Computed values

When Si solute in Ru (#194) is calculated with DFT (r2SCAN) (remark: this method missed its lab check on differences between solutes), the activation energy for vacancy-mediated diffusion at equilibrium, referenced to the most stable site is 4.26 eV.